Task: estimate the r²SCAN+rVV10 result for the CsBrF(001) surface (No. 139) (outermost layer F, subsurface Cs).
Answer: theoretical E_g,surf 2.86 eV

Task: estimate the r²SCAN+U result for the (3-10) surface of Sr6YMn(BO3)6 (P-1) (ending in 2 O over O).
Answer: theoretical E_g,surf 0.66 eV

Task: estimate the r²SCAN+U result for the (10-12) surface of Fe2BP3O12 (P63/m) (ending in O over half a plane of O, half a plane of O, half a plane of O, P, P, Fe and 2 O).
Answer: theoretical E_g,surf 1.27 eV

Task: estimate the r2SCAN result for the Gd3ScO6(21-34) surface (No. 148) (outermost layer GdO, subsurface GdO and O).
Answer: theoretical E_g,surf 2.86 eV